Calculated properties

We ran MACE-MPA-0 (machine-learned potential) on MgTiZn in P4/nmm, #129 (remark: doubtful: it relaxed to a cell whose proportions differ from the given one's by over 8%) and found that its Voigt–Reuss–Hill shear modulus is 19.77 GPa, its modulus of elasticity (Hill average) is 53.85 GPa, its c11 is 94.52 GPa, its c12 is 37.02 GPa, its c13 is 64.34 GPa and its c33 is 65.46 GPa.
We ran DFT-PBEsol on AgCuHgGeS4 in I-4, #82 and found that its Voigt–Reuss–Hill shear modulus is 22.40 GPa, its modulus of elasticity (Hill average) is 60.95 GPa, its c11 is 93.03 GPa, its c12 is 65.27 GPa, its c13 is 63.11 GPa and its c33 is 86.02 GPa.
We ran SevenNet-l3i5 (machine-learned potential) on silver lanthanum double molybdate in I-4, #82 and found that its Voigt–Reuss–Hill shear modulus is 20.53 GPa, its modulus of elasticity (Hill average) is 55.98 GPa, its c11 is 104.3 GPa, its c12 is 56.50 GPa, its c13 is 49.75 GPa and its c33 is 95.64 GPa.
We ran PET-OMat-S (machine-learned potential) on SrCa3Au4P4 in C2/m, #12 and found that its Voigt–Reuss–Hill shear modulus is 32.58 GPa, its modulus of elasticity (Hill average) is 84.27 GPa, its highest Γ-point phonon frequency of the simulation cell is 307.7 1/cm, its SrAuP–CaAuP mixing energy (P63/mmc endmembers as reference) is 5.019 meV/atom, its Hill-averaged Poisson ratio is 0.293 and its speed of sound (longitudinal, polycrystalline) is 3.960 km/s.
When Ba2Ag2S2Se in C2/m, #12 is calculated with SevenNet-l3i5 (machine-learned potential), the Voigt–Reuss–Hill shear modulus is 16.71 GPa, the modulus of elasticity (Hill average) is 44.22 GPa, the Hill-averaged Poisson ratio is 0.323, the speed of sound (longitudinal, polycrystalline) is 3.512 km/s, the transverse acoustic velocity vT in polycrystalline form is 1.797 km/s and the Debye temperature (elastic) is 195.0 K.
When ScZnAlO4 in R3m is calculated with PET-OMAD-S (machine-learned potential), the Voigt–Reuss–Hill shear modulus is 66.70 GPa, the modulus of elasticity (Hill average) is 178.1 GPa, the c11 is 274.7 GPa, the c12 is 137.7 GPa, the c13 is 125.5 GPa and the c33 is 294.4 GPa.
When Pb3MgSnS5 in R3m is calculated with DFT-PBEsol, the Voigt–Reuss–Hill shear modulus is 31.73 GPa, the modulus of elasticity (Hill average) is 81.45 GPa, the c11 is 97.34 GPa, the c12 is 39.02 GPa, the c13 is 49.03 GPa and the c33 is 96.69 GPa.
When Ba2SrNiO4 in C2/c, #15 is calculated with rigid-ion Morse (force field) (remark: doubtful: it relaxed to a cell whose proportions differ from the given one's by over 8%), the Voigt–Reuss–Hill shear modulus is 29.23 GPa, the modulus of elasticity (Hill average) is 75.79 GPa, the highest Γ-point phonon frequency of the simulation cell is 648.0 1/cm, the Ba3NiO4–Sr3NiO4 mixing energy (R-3c endmembers as reference) is 11.05 meV/atom, the Hill-averaged Poisson ratio is 0.296 and the speed of sound (longitudinal, polycrystalline) is 4.247 km/s.
When MgZn2Cd4O7 in Imm2 is calculated with DFT-PBEsol, the Voigt–Reuss–Hill shear modulus is 24.47 GPa, the modulus of elasticity (Hill average) is 68.60 GPa, the highest Γ-point phonon frequency of the simulation cell is 537.2 1/cm, the MgZn6O7–MgCd6O7 mixing energy (Imm2 endmembers as reference) is 8.505 meV/atom, the Hill-averaged Poisson ratio is 0.402 and the speed of sound (longitudinal, polycrystalline) is 4.969 km/s.
We ran DFT-PBEsol on AuSi2P3 in Imm2 and found that its Voigt–Reuss–Hill shear modulus is 45.37 GPa, its modulus of elasticity (Hill average) is 118.7 GPa, its Hill-averaged Poisson ratio is 0.308, its speed of sound (longitudinal, polycrystalline) is 5.685 km/s, its transverse acoustic velocity vT in polycrystalline form is 2.995 km/s and its Debye temperature (elastic) is 374.1 K.
We ran PET-OMat-S (machine-learned potential) on ZrNiCuAl in P-3m1, #164 and found that its Voigt–Reuss–Hill shear modulus is 61.90 GPa, its modulus of elasticity (Hill average) is 160.7 GPa, its c11 is 220.8 GPa, its c12 is 93.69 GPa, its c13 is 85.69 GPa and its c33 is 222.1 GPa.
When Na2SnF6 in P-31m is calculated with DFT-PBEsol, the Voigt–Reuss–Hill shear modulus is 22.52 GPa, the modulus of elasticity (Hill average) is 57.40 GPa, the c11 is 64.96 GPa, the c12 is 24.89 GPa and the c13 is 33.89 GPa.